According to DFT (r2SCAN), Al$_{2}$BaSb$_{2}$O$_{7}$ (R32) has an electronic dielectric permittivity ε$_{el}$ (r2SCAN meta-GGA) of 3.30.